First-principles data

Q: What does r²SCAN give for HfZr2TiTe8 (P2/m) (2 GPa)?
A: The density of states within about 0.4 eV of the Fermi level is 0.322 states/eV per atom.

Q: What does r²SCAN give for NbTa3Co7Cu (P3m1)?
A: The density of states within about 0.4 eV of the Fermi level is 1.071 states/eV per atom, the spin polarisation near the Fermi level is -1.43 % and the largest spin moment on one atom is 1.482 μB.

Task: estimate the GGA-PBEsol result for TaNbAu8Ag2 (P4/mmm) (+1.5% [001] uniaxial strain, lateral dimensions fixed).
Answer: density of states within about 0.4 eV of the Fermi level 0.465 states/eV per atom and uniaxial stress, positive in tension 2.755 GPa

Q: What does OFR2 give for SnAl2GeP4 (Fmm2)?
A: The density of states within about 0.4 eV of the Fermi level is 0.186 states/eV per atom.

Q: What does AM05 give for Pd4Mg3Al (P4/mmm) (P4/mmm chemical order, 50% hetero-pairs)?
A: The density of states within about 0.4 eV of the Fermi level is 0.364 states/eV per atom.

Q: What does GGA-PBEsol give for CoPt4Ge3 (I4/mmm) (using the CoPt4Cu3 cell parameters)?
A: The density of states within about 0.4 eV of the Fermi level is 0.752 states/eV per atom and the largest spin moment on one atom is 0.963 μB.

Task: estimate the r²SCAN result for Mn2Co21B6 (Fm-3m) (at 1.5 GPa).
Answer: density of states within about 0.4 eV of the Fermi level 0.925 states/eV per atom, spin polarisation near the Fermi level -53.71 % and largest spin moment on one atom 3.520 μB

Task: estimate the HSE result for La4Pd3Rh (Cm) (atomic ordering with Cm symmetry).
Answer: density of states within about 0.4 eV of the Fermi level 0.572 states/eV per atom

Q: What does GGA-PBEsol give for titanium aluminum carbide 312 (Ti3AlC2) (P6_3/mmc) (under +1.5% shear between [1-100] and [0001])?
A: The density of states within about 0.4 eV of the Fermi level is 0.323 states/eV per atom, the energy relative to the unstrained cell is 1.092 meV/atom and the shear stress is 1.892 GPa.

Q: What does r²SCAN give for Ca3FeNb2O9 (P-3m1) (12 GPa)?
A: The density of states within about 0.4 eV of the Fermi level is 0.131 states/eV per atom, the spin polarisation near the Fermi level is -91.70 % and the largest spin moment on one atom is 3.744 μB.

Q: What does GGA-PBEsol give for MnIrPt6 (I4/mmm) (+1.2% isotropic strain within the (001) plane)?
A: The density of states within about 0.4 eV of the Fermi level is 1.062 states/eV per atom, the largest spin moment on one atom is 3.950 μB, the energy relative to the unstrained cell is 4.375 meV/atom and the mean in-plane stress, positive in tension is 3.830 GPa.

Task: estimate the r2SCAN+SOC result for Ba2SrY3Ag3In3 (Imm2).
Answer: density of states within about 0.4 eV of the Fermi level 0.651 states/eV per atom

Task: estimate the r2SCAN+rVV10 result for TiVMn2S8 (P-1) (P-1 chemical order, 67% hetero-pairs).
Answer: density of states within about 0.4 eV of the Fermi level 0.272 states/eV per atom, spin polarisation near the Fermi level 71.91 % and largest spin moment on one atom 3.141 μB

Q: What does WC give for CuPS3 (C2/m) (C2/m chemical order, 43% hetero-pairs)?
A: The density of states within about 0.4 eV of the Fermi level is 0.357 states/eV per atom.

Task: estimate the HSE06+D3(BJ) result for LuSe5 (Cmcm).
Answer: density of states within about 0.4 eV of the Fermi level 0.290 states/eV per atom

Task: estimate the r2SCAN+rVV10 result for Ni4Cu5Al3 (P3m1).
Answer: density of states within about 0.4 eV of the Fermi level 0.456 states/eV per atom